Computed values

At the BEEF-vdW level, Hf2PtAu (space group P2_1/m) shows a density of states within about 0.2 eV of the Fermi energy of 0.671 states/eV per atom. According to DFT-PBEsol, a (11-20)-oriented surface of IrNiSi4 (space group R-3m) (3.9 Å thick film) has a surface energy of 1.54 J m-2.